The (101̄1) face of SrZn₂Sb₂ (P3̄m1, no. 164) (13.8 Å slab) was studied in PET-OMat-S (machine-learned potential), where its surface energy equals 0.45 J/m².
The (100) face of MoAs₂ (C2/m, no. 12) (4.0 Å slab) was studied in DFT (PBEsol), where its surface energy equals 1.37 J/m².
Within HSE06@PBE, the (100) surface of HfO2 (Pca21) (10.5 Å film) is found to have a calculated band gap of 3.58 eV. In experiments on bulk HfO2 (phase not stated), the band gap is 5.5 eV.
A substitutional molybdenum impurity at the hafnium site (next to 3 C and 3 N) in Hf₂ZrCN₂ (P3m1, no. 156) (1 out of 8) was studied in r2SCAN+SOC, where its density of states within about 0.4 eV of the Fermi level equals 0.268 states/eV per atom.
Within rSCAN, a substitutional hafnium impurity at the tin site in Heusler LiAg₂Sn (1 out of 8) (remark: doubtful: it includes the strain energy of another functional's geometry) is found to have a substitution energy of 1.72 eV.
A substitutional titanium impurity at the indium site in tetragonal LiInO₂ (25% Ti substitution) was studied in DFT (r2SCAN) (remark: doubtful: the moment doesn't fit the electron count, so bands are partly filled on this k-mesh), where its net spin moment of the cell equals 0.819 μB and its largest spin moment on one atom equals 0.663 μB.
The (010) face of SiO₂ (Cc, no. 9) (13.1 Å slab) was studied in HSE06@PBE, where its calculated band gap equals 3.57 eV. In the lab, bulk SiO2 (amorphous, fused silica) shows a band gap of 9.0 eV (298 K).
Mg₂SnSiN₄ (Pc, no. 7) was studied in DFT (PBEsol), where its volume equals 12.2 Å³ per atom.
Bi substituting for Te (site 3 of 8) in ZrMo3Te8 (Pm) (1 in 16) was studied in r2SCAN+rVV10 (remark: doubtful: it includes the strain energy of another functional's geometry), where its substitution energy equals 0.61 eV.
Fe6CoPtPd2Ni2 (Cm) was studied in DFT (r2SCAN) (remark: doubtful: it includes the strain energy of another functional's geometry), where its energy of mixing from Fe3PtPdNi and Fe3CoPdNi in the Amm2 structure equals 8.507 meV/atom.
Within MACE-MPA-0 (machine-learned potential), the (112̄0) face of ZrVC₂ (R3̄m, no. 166) (9.3 Å slab) is found to have a surface energy of 2.49 J/m².
Within DFT (r2SCAN), a neutral molybdenum vacancy defect (site 2 of 2) in NbMo₃N₄ (P6̄m2, no. 187) (vs. pure elements, 32 atoms/cell) (remark: doubtful: it includes the strain energy of another functional's geometry) is found to have a defect formation energy of 0.47 eV.